Simulation summary

r2SCAN meta-GGA run on amorphous InGaZnO4 cooled from the melt at 270 K/ps, O atom (bonded to 2 Ga and 1 Zn; 3.89 Å from the defect) at an O vacancy holding two H (charge 0; as two H on metals; the missing O was bonded to 2 In, 1 Ga and 1 Zn; nearest metals Ga at 1.8 Å, In at 2.2 Å, In at 2.3 Å, Zn at 2.3 Å and In at 3.6 Å) (remark: such values missed their lab check; a learned potential made the glass) finished: quadrupole coupling C_Q of ¹⁷O = 5.69 MHz, field-gradient asymmetry η = 0.40